Computed values

Task: estimate the LAK on r2SCAN geometries result for an H atom (neighbours Ga at 1.57 Å (which has 3 O), In at 2.28 Å (4 O); nearest O at 2.45 and 2.66 Å) at interstitial H (charge -1; as H on metal; nearest metals Ga at 1.6 Å, In at 2.3 Å, Zn at 2.7 Å, Ga at 3.0 Å and Ga at 3.0 Å) in underdense amorphous InGaZnO4 of density 4.75 g/cm³ (remark: such values missed their lab check, which had only other elements; a learned potential made the glass; usually not the lowest form at this charge; includes a lasting rearrangement of the glass).
Answer: ²H quadrupolar coupling constant (C_Q) 0.072 MHz and EFG tensor asymmetry 0.16

Task: estimate the PBEsol result for fluorite-type CoSi2 in Fm-3m (remark: not checked against measurements).
Answer: ρ₀λ product (constant mean free path approximation) 9.22 ×10⁻¹⁶ Ω m²

Task: estimate the r2SCAN result for the Si knock-on in Si in Fd-3m (single 22.6 eV recoil along [-1 0.19 0] in a 144-atom cell at 0 K, 4-fold Si coordination, launched 47° from the vector to a bonded neighbour, initial line of flight passing 1.5 Å from the Si atom 4.3 Å ahead) (remark: not checked against measurements).
Answer: maximum potential energy along the trajectory relative to the perfect crystal 20.06 eV

Task: estimate the HSE06 on r2SCAN geometries result for an O atom (bonded to 3 In and 1 Zn; to 2 In and 2 Zn without the defect; 2.73 Å from the defect) at an O vacancy holding two H (charge 0; as two H on metals; the missing O was bonded to 2 In and 1 Zn; nearest metals Zn at 1.9 Å, In at 2.0 Å, In at 2.1 Å, In at 3.1 Å and In at 3.4 Å) in non-crystalline In-Zn oxide of metal composition In:Zn = 1:1 (remark: such values missed their lab check; a learned potential made the glass; includes a lasting rearrangement of the glass).
Answer: ¹⁷O quadrupolar coupling constant C_Q 2.03 MHz

Q: What does LAK on r2SCAN geometries give for an O atom (neighbours Ga at 1.84 Å (which has 4 O), Ga at 1.86 Å (5 O), In at 2.40 Å (6 O); 2.36 Å from the defect) at interstitial H (charge -1; as H on metal; nearest metals Ga at 1.5 Å, Ga at 2.2 Å, Ga at 2.8 Å, Ga at 3.1 Å and Ga at 3.7 Å) in amorphous In-Ga oxide (In:Ga = 1:2) (remark: such values missed their lab check; a learned potential made the glass; usually not the lowest form at this charge; includes a lasting rearrangement of the glass)?
A: The ¹⁷O quadrupolar coupling constant C_Q is -5.48 MHz and the EFG tensor asymmetry is 0.39.

Q: What does HSE06-D3(BJ)//r2SCAN+rVV10 give for the reaction Hf(OiPr)4 → Hf(OiPr)3* + OiPr* (Hf(OiPr)4 = tetraisopropoxohafnium) on amorphous WO3 with 4.1 OH per nm² (a model of tungsten's native oxide) (1.46 nm² cell) (remark: not checked against measurements; one patch of a glass that a learned potential made)?
A: The reaction energy to the adsorbed products, relative to the separated reactants is -1.72 eV.

Task: estimate the LAK on r2SCAN geometries result for a Zn atom (bonded to 4 O at 1.93 to 2.04 Å) (the higher in coupling of 2 such) in amorphous InGaZnO_x (In/Ga/Zn molar ratio 5/1/3) (defect-free, melt-quenched sample 3) (remark: such values missed their lab check; a learned potential made the glass).
Answer: nuclear quadrupole coupling constant C_Q of ⁶⁷Zn 20.7 MHz

Task: estimate the r2SCAN result for the Pd_i defect in diamond-cubic Ge (at the global minimum of its migration energy profile) (remark: this method missed its lab check).
Answer: relaxation volume in charge state 0 15.2 Å^3

Task: estimate the HISS result for the P_O defect in m-HfO2 (at the O site with 3 Hf neighbors (average distance 2.08 Å), spin moment 0 μB in the +7 charge state and 1 μB in the +6 charge state) (remark: it has rearranged away from the named sites; one charge is never the lowest (negative U); an unsure charge correction; the host also self-traps holes; such values missed their lab check).
Answer: emission linewidth at 0 K for hole capture by the +6 charge state 0.74 eV

Q: What does RPBE on rescaled r2SCAN geometries give for a freestanding (111) thin film (t = 0.69 nm) of Al in Fm-3m (number of atomic layers: 3, T: 300 K, transport axis: [1-21]) (remark: not checked against measurements)?
A: The ballistic Landauer conductance per width is 10.9 G₀/nm, the ballistic conductance per unit cross-sectional area is 1.20 ×10¹⁵ S/m², the ballistic G/A as a fraction of the bulk value is 0.808 and the electrical conductivity normalized to the bulk value for the same constant relaxation time is 0.686.

Q: What does HSE06-D3(BJ)//r2SCAN+rVV10 give for the etch step (*O)2Si(OH)2 + HBr(g) → (*O)2SiBr(OH) + H2O(g) (HBr replacing OH) on hydroxylated (0001) surface of α-quartz SiO2 with 9.7 geminal silanol groups nm⁻² (surface unit cell of 1.44 nm²) (remark: r2SCAN+rVV10 missed its lab check on barriers)?
A: The E(TS) − E(adsorbed state) is 0.97 eV, the transition-state energy relative to the separated reactants is 0.70 eV, the backward barrier from the adsorbed product state is 0.46 eV and the highest overall barrier between any state and a later state, with the desorption step counted is 0.97 eV.

Q: What does PBE0-D3(BJ)/SMD//B3LYP-D4 give for the wet-etch step in which HF in water breaks the Al-O bond of the Al2O3 cluster model AlF2(H2O)-OAl(OH)2(H2O) (3 extra explicit H2O, [etchant] = 1 M, incoming ligand coordinates to the metal first) (remark: this method missed its lab check; includes the metal's uptake of water; the metal may hold too few waters; forms with a further bridge, which can be much lower, were left out)?
A: The Gibbs free energy of the reactant complex relative to the separated reactants at 25 °C is -17.2 kJ mol⁻¹, the Gibbs energy of activation for TS1 measured from the separated reactants (Al-F formation and H transfer, 25 °C) is 3.0 kJ mol⁻¹, the G_rel of the intermediate after coordination of a new non-water ligand to the metal and before bond cleavage (25 °C, reference: separated reactants) is -41.3 kJ mol⁻¹, the Gibbs free energy of TS2 (Al–O bond cleavage) relative to the separated reactants at 25 °C is -4.6 kJ mol⁻¹ and the ΔGPC relative to isolated reactants (T = 25 °C) is -33.8 kJ mol⁻¹.

Q: What does r2SCAN give for LiTaO3 in R3c (structure type LiNbO3, tensile axis ∥ [2-1-13], other σij = 0)?
A: The lowest phonon frequency (of the zone-centre optical modes, negative if imaginary, at 7.5% tensile strain) is 3.99 THz.

Task: estimate the ωB97M-V/SMD//B3LYP-D4 result for transition state 3 in the aqueous-phase Sn–O scission of the SnO2 model cluster Sn(OH)3-OSn(OH)3 by H3PO4 (3 further explicit waters, etchant at 1 mol/L, a path on which the metal first binds the new group; at this point: Sn-O breaks).
Answer: Sn–O(leaving group) Wiberg bond index 0.03, net atomic charge of the tin centre from intrinsic atomic orbitals 1.99 e and q_IAO(leaving O) -0.85 e

Q: What does scalar-relativistic LDA give for a single gas-phase pair of neutral Ar and In atoms (lowest-lying state found, measured from the free-atom dissociation limit) (remark: not checked against measurements)?
A: The pair interaction energy at an interatomic distance of 0.25 Å is 9210.6 eV, the pair interaction energy at an interatomic distance of 0.3 Å is 6150.0 eV, the pair interaction energy at an interatomic distance of 0.35 Å is 4180.2 eV, the pair interaction energy at an interatomic distance of 0.4 Å is 2928.3 eV, the pair interaction energy at an interatomic distance of 0.45 Å is 2121.2 eV and the pair interaction energy at an interatomic distance of 0.5 Å is 1578.9 eV.

Task: estimate the HSE06 result for the Se_O defect in corundum (Al2O3) (net spin 1 μB at charge +3 and 0 μB at charge +2, in a metastable form at charge +3 and +2) (remark: one charge is never the lowest (negative U); such energies were too low in their lab check).
Answer: vertical luminescence energy for conduction-band electron capture, initial defect charge +3 3.30 eV, E_abs for electron photoemission to the conduction band from q = +2 (vertical) 7.54 eV, vertical emission energy for radiative hole capture at charge state +2 0.58 eV and vertical photoionization energy for hole emission from charge state +3 4.82 eV

Q: What does HSE06 give for the P_O defect in hexagonal La2O3 in P-3m1 (2d site, 4 La + 3 O neighbours, mean distance 2.60 Å) (remark: a further charge may be stable; not checked against measurements)?
A: The most positive stable charge state is 5 e and the minimum stable charge q_min is -1 e.

Task: estimate the r2SCAN result for an O atom (neighbours Ga at 1.88 Å (which has 4 O), In at 2.14 Å (5 O), In at 2.19 Å (6 O), In at 2.28 Å (5 O); 2.76 Å from the defect) at interstitial H (charge -1; as H on metal; nearest metals In at 1.8 Å, In at 2.1 Å, In at 2.9 Å, In at 2.9 Å and In at 3.2 Å) in amorphous In-Ga-Zn oxide (In:Ga:Zn = 10:1:1) (remark: not checked against measurements; a learned potential made the glass; usually not the lowest form at this charge; without the cell's charged background, about 0.2 eV higher per unit of positive charge; with the core hole its sign may differ).
Answer: initial-state O 1s core-level shift (CLS) from the mean O binding energy in the defect-free film 0.67 eV and O 1s binding energy shift without final-state effects, relative to the same atom in the absence of the defect 0.43 eV

Q: What does PBE0-D3(BJ)//ωB97X-D3(BJ) give for the gas-phase dissociation C5F12 → n-C4F9 + CF3 (parent molecule: perfluoropentane) (remark: not checked against measurements)?
A: The D_0 is 3.58 eV.

Q: What does HSE06 (relaxed in HSE06) give for N_O in amorphous In-Ga-Zn-O (In:Ga:Zn = 2:1:2) (original O-site coordination: Ga, Zn and In at 1.80, 1.96 and 2.10 Å, respectively) (remark: a learned potential made the glass; not checked against measurements, and a related check on crystals missed; the RPA puts such levels lower in energy; one site in one model)?
A: The (+1/-1) CTL below the CBM is 0.87 eV.

Q: What does HSE06 on r2SCAN geometries give for GaN in P63mc (wurtzite structure, under a constant hydrostatic pressure of 8 GPa, in tension along [0001], other stresses relaxed, stress and strain counted from the hydrostatic state) (remark: on a coarse k-mesh that may miss the band edges)?
A: The Eg at the highest stress reached with r2SCAN is 1.54 eV.

Task: estimate the r2SCAN+rVV10//rev-vdW-DF2 result for SiBr2N(CH3)2(ads) → SiBrN(CH3)2(ads) + Br(ads) on Si-terminated tetragonal MoSi2(112) (remark: the same calculation in rev-vdW-DF2 missed its lab check).
Answer: Ea from the adsorbed reactant 0.12 eV

Task: estimate the RPBE//rev-vdW-DF2 result for the reaction Ir(C2H4)2(Cp)* + H* → Ir(C2H4)2* + CpH* on Ir(211) (remark: this method puts whole depositions too far uphill).
Answer: ΔE_rxn (species adsorbed separately) -2.32 eV

Q: What does RPBE//PBE0-D3(BJ) give for the gas-phase reaction vtms → Si(CH3)3 + CH2CH (vtms: vinyltrimethylsilane, SiC5H12) (remark: not checked against measurements)?
A: The reaction enthalpy at 298 K is 360.7 kJ mol⁻¹.